| compound | space group | method | lowest optical phonon frequency at Γ (imaginary shown as negative) [cm⁻¹] |
|---|---|---|---|
| trigonal AlIn₂As₂Sb | P3m1, no. 156 | MACE-MPA-0 (machine-learned potential) | 38.40 |
| orthorhombic Ga₂AlAs₃ | Cmc2₁, no. 36 | PET-MAD-S 1.6+D3(BJ) (machine-learned potential) | 65.50 |
| monoclinic ordered Ge₀.₅Si₀.₅P | Cm, no. 8 | PET-MAD-S 1.6 (machine-learned potential) | 128.3 |
| trigonal Al₃CuPt | P3m1, no. 156 | PBE | 107.0 |
| BaHfTe3 | Pnma | PET-OMat-S (machine-learned potential) | 15.93 |
| Cd5HgSe3Te3 | Cm | PBEsol | 26.62 |
| In2Ga2AlP5 | Cm | PBEsol | 61.11 |
| orthorhombic Fe₂Sr₃O₅ | Immm, no. 71 | PBEsol | 94.38 |
| orthorhombic AgCo₂Ir | Pmmm, no. 47 | PBEsol | 95.93 |
| In2Al3As5 | R3m | PBEsol | 34.29 |
| Nb2WMo | Cmmm | PET-MAD-S 1.6 (machine-learned potential) | 84.33 |
| rhombohedral CdPbTe₂ | R3̄m, no. 166 | LDA | 59.89 |
| monoclinic NbTiGe₂Si₂ | C2, no. 5 | SevenNet-0 (machine-learned potential) | 94.47 |
| Sn4Se3S5 | Cm | MACE-MPA-0+D3(BJ) (machine-learned potential) | 61.06 |
| monoclinic Ag₅Mg₂ | C2/m, no. 12 | EAM (force field) | 71.65 |
| BaSbBr | Fdd2 | PET-OMat-S+D3(BJ) (machine-learned potential) | 38.27 |
| monoclinic ordered HgSe₀.₄Te₀.₆ | C2, no. 5 | Stillinger-Weber (force field) | 53.11 |
| rhombohedral Zn₃Cd₂S₃Se₂ | R3m, no. 160 | Stillinger-Weber (force field) | 50.03 |
| tetragonal CdCo₂Si | P4/mmm, no. 123 | SevenNet-0 (machine-learned potential) | 94.46 |
| hexagonal AgCo | P6̄m2, no. 187 | PBE | 88.65 |
| hexagonal Ge₃C | P6̄m2, no. 187 | PET-OMat-S (machine-learned potential) | 47.12 |
| rhombohedral GaLiAsI | R3m, no. 160 | PBE | 37.15 |
| hexagonal ordered InSe₀.₅S₀.₅ | P6₃mc, no. 186 | PET-OMat-S+D3(BJ) (machine-learned potential) | 18.81 |
| trigonal HgCd₂SeTe₂ | P3m1, no. 156 | LDA | 22.21 |